Calculated properties

PBEsol predicts that Hf₀.₅Zr₀.₅O₂ in the tetragonal P42/nmc structure with Cr replacing 18.8% of the cations, charge-balanced by vacancies on 4.69% of the O sites (σ = 0, single SQS configuration, Hf₁₃Zr₁₃Cr₆O₆₁) (remark: not checked against measurements; the tetragonal cell is distorted, and is tetragonal only on average; the gap is narrow, which makes responses unsure) has a direction-averaged optical permittivity of 5.63.